Simulation summary

When Na3Ca2RuO6 (space group C2/m) is calculated with HSE06, the theoretical Eg (direct) is 3.09 eV.